Simulation summary

| formula | space group | system | method | remark | result |
|---|---|---|---|---|---|
| amorphous mixed oxide of indium, gallium and zinc in the atomic proportions 1:1:2 | - | H atom (neighbours Zn at 1.68 Å (which has 3 O), In at 1.88 Å (5 O); nearest O at 2.73 and 2.77 Å) at an O vacancy holding one H (charge 0; as H on metal; the missing O was bonded to 3 In and 1 Zn; nearest metals Zn at 1.9 Å, In at 2.2 Å, In at 2.8 Å, In at 3.4 Å and Zn at 3.8 Å) | HSE06 on r2SCAN geometries | a learned potential made the glass; this form is never the stable one in HSE06 | local s spin magnetization inside the PAW sphere 0.003 electrons |
| anatase-phase TiO$_{2}$ with 1 Ti replaced by Ca and 2 O replaced by F in a cell of 8 formula units | - | lowest-energy arrangement identified, zero stress, space group P$\bar{4}$2m, ideal anatase setting with a ≤ b, monodomain, clamped (constant-strain) response at 0 K | PBEsol | the same calculation in r2SCAN+rVV10 missed its lab check | ε$_{r}$ along b between E = −1 and +1 MV/cm 46.4; change in polarization along b on applying 1 MV/cm 4.02 μC/cm²; energy-storage density W at E = 1 MV/cm (E ∥ b) 2.01 J/cm³ |
| low-density amorphous InGaZnO$_{4}$ (5.24 g/cm³) | - | O atom (bonded to 2 In and 1 Ga; 2.86 Å from the defect) at interstitial H (charge -1; as H on metal; nearest metals Ga at 1.6 Å, In at 2.0 Å, Ga at 2.9 Å, Ga at 3.1 Å and Ga at 3.1 Å) | LAK on r2SCAN geometries | such values missed their lab check; a learned potential made the glass; usually not the lowest form at this charge | ¹⁷O quadrupole coupling constant (C_Q) 3.93 MHz |
| S vacancy near the a-HfO$_{2}$/monolayer-WS$_{2}$ interface | - | monolayer WS$_{2}$ side of interface 1, 1.5 Å in, site with 3 W neighbours | TASK | one site in one model; one charge is only metastable; the same calculation in HSE06 missed its lab check | trap level E$_{t}$(-1/-2) measured from E$_{V}$ of the WS$_{2}$ monolayer 2.14 eV |
| (In, Ta):ZrO$_{2}$, antipolar orthorhombic Pbca, In/(all cations) = 6.25%, Ta/(all cations) = 6.25% | - | zero external stress, random alloy modelled by one Zr$_{28}$In$_{2}$Ta$_{2}$O$_{64}$ SQS | LDA | not checked against measurements | calculated band gap (counting any defect levels) 3.64 eV |
| amorphous HfO2 with 6.7 OH per nm² | - | reaction O-H* + HfCl4 → O-HfCl3* + HCl at a full inhibitor layer of ethanol (bound by EtOH + OH* → C2H5O* + H2O; 5.9 per nm²), 1.19 nm² cell, gas at 10 Pa | transition-state theory on rev-vdW-DF2//r2SCAN+rVV10 | not checked against measurements; one patch of a glass that a learned potential made; with estimated vibrations | log10(net TOF / s⁻¹) at 150 °C, without competing reactions -14.8; log10(net TOF / s⁻¹) at 250 °C, without competing reactions -12.2; log10(net TOF / s⁻¹) at 350 °C, without competing reactions -10.4 |
| SiFN(CH$_{3}$)$_{2}$ adsorbed on Si-terminated MnP-type RhSi(011) (axes b < a < c) | - | - | rev-vdW-DF2 | - | net QTAIM charge on the adsorbate 0.23 e; adsorption-induced work function shift Δφ for a surface area of 1.58 nm² per adsorbate -0.52 eV; highest harmonic vibrational frequency of the adsorbate 3027 cm⁻¹ |
| erbium-doped tetragonal HfO$_{2}$ (space group P42/nmc) with Er on 6.25% of its cation sites and compensating vacancies on 1.56% of its O sites | - | epitaxially strained to the (001) plane of the polar phase at 0% biaxial strain, in its own lowest-energy orientation, single Hf$_{30}$Er$_{2}$O$_{63}$ SQS | r2SCAN+rVV10 | not checked against measurements; the tetragonal cell is distorted, and is tetragonal only on average | ⟨ε$_{∞}$⟩ 4.68 |
| O vacancy with added 2 F near the interface of HfO2 on Si(001) | - | 0.3 Å into the amorphous HfO2 from interface 1, the upper (001) face of Si against HfO2 | r2SCAN | one site in one model; the defect moves or rebonds away from this site; a nearby site is lower; not checked against measurements | E$_{bind}$(2 F) referenced to free atoms, positive for binding, q = 0 for both initial and final states 10.48 eV; binding energy (positive if bound) relative to 2 free F atoms (Fermi level at the VBM of Si) 10.48 eV; binding energy (positive if bound) relative to 2 free F atoms (Fermi level at mid-gap of Si) 10.48 eV; binding energy (positive if bound) relative to 2 free F atoms (Fermi level at the CBM of Si) 10.48 eV |
| isolated He⁰–Ne⁰ atom pair | - | collision treated classically, repulsive wall only, lowest state found, as a function of relative translational energy | scalar-relativistic r2SCAN | this method missed its lab check on noble gases' repulsion below 80 eV | transport cross section at 100 eV 0.804 Å²; transport cross section at 300 eV 0.312 Å²; transport cross section at 1000 eV 0.101 Å²; transport cross section at 3000 eV 0.0279 Å² |
| isolated Sc⁰–Sb⁰ atom pair | - | spin treatment: unrestricted, state: lowest found | scalar-relativistic Hartree-Fock | unlike r2SCAN's | N$_{α}$ − N$_{β}$ at R = 0.4 Å 2; N$_{α}$ − N$_{β}$ at R = 0.5 Å 4; N$_{α}$ − N$_{β}$ at R = 1.6 Å 2; N$_{α}$ − N$_{β}$ at R = 1.8 Å 2; N$_{α}$ − N$_{β}$ at R = 2 Å 2 |
| splitting of chemisorbed CH$_{3}$CHCH into adsorbed CH$_{2}$CHCH and a hydrogen adatom on Al-terminated θ-CuAl$_{2}$(001) | - | - | harmonic transition-state theory on RPBE//rev-vdW-DF2 | - | log10 of the forward rate constant in s⁻¹ at 200 °C 0.7; log10 of the forward rate constant in s⁻¹ at 300 °C 2.8; log10 of the forward rate constant in s⁻¹ at 400 °C 4.4; common logarithm of the rate constant of the back reaction in s⁻¹ per site, at 300 °C and unit coverages 6.7 |
| alpha-quartz GeO2 | P3121 | H on O's site | DD-RSH-CAM | - | nearest-neighbour H–Ge distance, charge state +1 1.50 Å; H dopant offset from the lattice site at q = +1 0.19 Å; nearest-neighbour H–Ge distance, charge state 0 1.72 Å; H dopant offset from the lattice site at q = 0 0.16 Å; nearest-neighbour H–Ge distance, charge state -1 1.50 Å; H dopant offset from the lattice site at q = -1 0.53 Å |
| interstitial C near the interface of SiO2 on the polar faces of 4H-SiC | - | 6.1 Å into the 4H-SiC from interface 2, the C face, (000-1), of 4H-SiC against SiO2, bonded to 1 C + 2 Si at charge +2, bonded to 4 Si at charge -2, Fermi level at the VBM of 4H-SiC, against graphite | HISS | one site in one model; not checked against measurements | E$_{form}$(q = +1) 4.71 eV; E$_{form}$(q = 0) 6.41 eV |
| NbRh3 | P63/mmc | - | r2SCAN + SOC + Boltzmann transport | the same calculation in r2SCAN missed its lab check | electron-phonon resistivity at 295 K along [100] 11.5 μΩ·cm; c-axis phonon-limited resistivity at 295 K 10.8 μΩ·cm; direction-averaged phonon-limited resistivity at 295 K 11.3 μΩ·cm |
| Si$_{0.5}$Ge$_{0.5}$(100) passivated with OH on the Si end and H on the Ge end of every dimer, switching sides from one dimer to the next in the row | - | surface Si atom (bonded to O and 2 Ge, and to O of the adsorbate; 1.2 Å below the adsorbate-free surface's top heavy atom) beside reacted O3 (split into 3 × O (on Si)), adsorbate coverage of 0.82 per nm² | r2SCAN+rVV10 | one random arrangement of the alloy; other products may be lower | bonded Si–O distance 1.64 Å; smallest bond length d(Si–Ge) 2.39 Å; distance from Si to its farthest bonded Ge neighbor 2.44 Å; Si(surface)-O(adsorbate) bond distance 1.64 Å |
| indium zinc oxide (amorphous, 1 In per 1 Zn) | - | O atom (neighbours Zn at 1.97 Å (which has 3 O), In at 2.24 Å (5 O), In at 2.28 Å (6 O), In at 2.31 Å (5 O); 2.75 Å from the defect) at an O vacancy holding one H (charge +1; as H on metal; the missing O was bonded to 2 In and 1 Zn; nearest metals Zn at 1.9 Å, In at 1.9 Å, In at 2.1 Å, Zn at 3.4 Å and Zn at 3.5 Å) | LAK on r2SCAN geometries | such values missed their lab check; a learned potential made the glass | ¹⁷O quadrupole coupling constant (C_Q) 4.37 MHz; quadrupolar asymmetry parameter η$_{Q}$ 0.37 |
| WC (tungsten carbide) | P$\bar{6}$m2, #187 | vacancy-assisted Ag migration, on the W sublattice, in a pair with one W vacancy | HSE06 on r2SCAN geometries | not checked against measurements; a hybrid on so coarse a k-mesh is unreliable in a metal; activation energies built on it missed their lab check | in-plane migration barrier, (001) plane 4.48 eV |
| SiO$_{2}$ with an amorphous structure | - | reaction Si-O + H2 → Si-H + H-O of one molecule with one Si-O bond, TS for attack on Si with 4 O ligands, at one bond of length 1.65 Å selected for a low transition state, leaving O attached to 2 Si at 157° relative to the bond | r2SCAN+rVV10 | a learned potential made the glass | imaginary normal-mode frequency with the remainder of the glass matrix immobilized 1009 cm⁻¹; distance between the attacked Si and the leaving O 2.00 Å; r(Si_attacked–H_mol) for the molecule's attacking atom 1.68 Å; d(H_attacking–H_transferred) 0.97 Å; distance d(O–H) between the leaving and transferred atoms 1.26 Å |
| Co(C$_{2}$H$_{5}$)Cl* → Co(C$_{2}$H$_{4}$)Cl* + H* on Co(0001) | - | - | RPBE//rev-vdW-DF2 | - | activation energy (E$_{a}$) relative to the adsorbed reactant state 0.80 eV |
| breaking of the silicon–germanium bond of SiH$_{2}$(GeH$_{3}$)-GeH$_{3}$, a cluster mimicking SiGe, by the F⁻ anion with the NH$_{4}$⁺ cation in water | - | 3 more waters included explicitly, 1 mol dm⁻³ etchant with its components already associated, proceeds directly with no adduct | ωB97M-V/SMD//B3LYP-D4 | this method missed its lab check; rough, as its top isn't a saddle; a lower path may exist; ωB97M-V's barriers for Ge and SiGe are far above those from measured etch rates | ΔG‡ at 25 °C (maximum rise in G from the reactants or any prior minimum) 90.3 kJ mol⁻¹; log10 of the per-bond transition state theory rate in s⁻¹ at 25 °C with 1 M preformed etchant complex -3.0 |
| an adlayer of iPr-dad on Ni-terminated δ-Ni2Si(100) (axes b < a < c) | - | 1.57 nm² cell, iPr-dad: 1,4-diisopropyl-1,4-diazabutadiene | RPBE//rev-vdW-DF2 | not checked against measurements | average binding energy per adsorbate at 0.6 per nm², with negative meaning bound -0.35 eV; average binding energy per adsorbate at 1.3 per nm², with negative meaning bound -0.24 eV; average binding energy per adsorbate at 2.5 per nm², with negative meaning bound 1.07 eV |
| gas-phase dissociation Hf(NMe2)2(NEtMe) → Hf(NMe2)(NEtMe) + NMe2 | - | - | ωB97M-V//ωB97X-D3(BJ) | not checked against measurements | BDE at 0 K 3.74 eV |
| Ag3O | P-31m | r2SCAN structure | r2SCAN + Boltzmann transport with a constant mean free path | not checked against measurements; it has a gap, or nearly one, in some functional, so may be no metal | [ρ(B) − ρ(0)]/ρ(0) (orbital, B ⊥ J, mean of three axes, Bλ = 100 T nm) 1.2 %; [ρ(B) − ρ(0)]/ρ(0) (orbital, B ⊥ J, mean of three axes, Bλ = 1000 T nm) 80 %; longitudinal orbital magnetoresistance Δρ/ρ at Bℓ = 100 T nm, averaged over three axes 0.51 %; longitudinal orbital magnetoresistance Δρ/ρ at Bℓ = 1000 T nm, averaged over three axes 20 % |